compound & system & functional & remark & ΔETS (vs. separated reactants) [eV] & ΔE‡ (from the adsorbed state) [eV] & reaction energy before product desorption, relative to the separated reactants [eV] & ΔE_rxn (separated reactants → separated products) [eV] \\
\hline
a-SiO2 slab with 4.1 surface OH per nm² & reaction O-[C3H9Si]* + ZnEt2 → O-ZnEt* + [C3H9Si]Et (ZnEt2 = diethylzinc) at a full inhibitor layer of (dimethylamino)trimethylsilane (bound by SiMe3(NMe2) + H* → SiC3H9* + C2H7N; 2.8 per nm²), lateral cell area: 1.45 nm² & r2SCAN+rVV10 & not checked against measurements; one patch of a glass that a learned potential made; the slab has a lower form & 1.42 & 1.99 & -0.47 & 0.06 \\